Calculated properties

Q: What does HSE06 hybrid DFT give for a single F-for-O substitution in an amorphous InGaZnO4 model obtained by cooling at 3 K ps⁻¹ (parent site O, CN = 4: Zn (1.98 Å), In (2.15, 2.17, 2.19 Å)) (remark: a learned potential made the glass; not checked against measurements; one site in one model)?
A: The transition level ε(1-/1+) measured down from the CBM is -1.22 eV.